Simulation summary

DFT-PBEsol run on Ni2GaAs [Pmc21], -2% biaxial strain in the (001) plane finished: volume = 13.0 Å³ per atom
DFT (r2SCAN) run on GeCO₄ [F-43m, #216] finished: volume = 14.9 Å³ per atom
DFT (LDA) run on Cd2AsBr [P-6m2] finished: volume = 23.9 Å³ per atom
DFT-PBEsol run on ordered PbGe₀.₂₅Sn₀.₇₅ [P2, #3], under uniaxial strain of -1% in the [001] direction finished: volume = 35.9 Å³ per atom